Within DD-r²SCANH with spin-orbit coupling, NaMgAuSnO₄ (space group P2₁/c) is found to have a DD-r2SCANH minimum direct gap minus fundamental gap of 0.01 eV.

K₁₂Hg₂AsTe₅ (space group R3̄m) was studied in DD-r²SCANH with spin-orbit coupling, where its DD-r2SCANH minimum direct gap minus fundamental gap equals 0.03 eV.

Within DD-r²SCANH with spin-orbit coupling, ZnBeSi₂N₄ (space group Pc) is found to have a DD-r2SCANH minimum direct gap minus fundamental gap of 0.00 eV.

Y₂Ge₃Te₆ (space group C2/m) was studied in DD-r²SCANH with spin-orbit coupling, where its DD-r2SCANH minimum direct gap minus fundamental gap equals 0.00 eV.

Mg3Se2S (space group Immm) was studied in DD-r²SCANH with spin-orbit coupling, where its DD-r2SCANH minimum direct gap minus fundamental gap equals 0.08 eV.

Mo₃S₈ (space group P3m1) was studied in DD-r²SCANH with spin-orbit coupling, where its DD-r2SCANH minimum direct gap minus fundamental gap equals 0.00 eV.

Within DD-r²SCANH with spin-orbit coupling, AuScO₂ (space group R3̄m) is found to have a DD-r2SCANH minimum direct gap minus fundamental gap of 0.00 eV.

CsCuZrSe3 (space group Cmcm) was studied in DD-r²SCANH with spin-orbit coupling, where its DD-r2SCANH minimum direct gap minus fundamental gap equals 0.00 eV.

RbNbSe₂ (space group P6₃/mmc) was studied in DD-r²SCANH with spin-orbit coupling, where its DD-r2SCANH minimum direct gap minus fundamental gap equals 0.23 eV.

InAl₃P₄ (space group P4̄3m) was studied in DD-r²SCANH with spin-orbit coupling, where its DD-r2SCANH minimum direct gap minus fundamental gap equals 0.00 eV.

defect chalcopyrite CdIn2Te4 (space group I-4) was studied in DD-r²SCANH with spin-orbit coupling, where its DD-r2SCANH minimum direct gap minus fundamental gap equals 0.00 eV.

wadsleyite (Mg2SiO4) (space group Imma) was studied in DD-r²SCANH, where its DD-r2SCANH minimum direct gap minus fundamental gap equals 0.00 eV.

Within DD-r²SCANH with spin-orbit coupling, SrGeO3 (space group Pm-3m) is found to have a DD-r2SCANH minimum direct gap minus fundamental gap of 0.69 eV.

MgIn10Se10S6 (space group R3m) was studied in DD-r²SCANH with spin-orbit coupling, where its DD-r2SCANH minimum direct gap minus fundamental gap equals 0.00 eV.

Within DD-r²SCANH, wurtzite aluminium nitride is found to have a DD-r2SCANH minimum direct gap minus fundamental gap of 0.00 eV.

wurtzite-derived Zn2SbN3 (space group Cmc21) was studied in DD-r²SCANH with spin-orbit coupling, where its DD-r2SCANH minimum direct gap minus fundamental gap equals 0.00 eV.